marcasite-type ruthenium diarsenide, under biaxial strain of -2.25% in the (100) plane
functional: PBEsol
longest distance from Ru to its first shell of neighbours: 2.458 Å
strain normal to the (100) plane: 1.618 %